HSE06 predicts that RbInSn2Se6 in P63/mcm has a calculated least direct gap of 1.95 eV.

HSE06 gives tetragonal CsKCd₂F₆ in P4/mmm a calculated least direct gap of 6.75 eV, a density of 4.79 g/cm³ and an energy above competing phases of 11 meV/atom.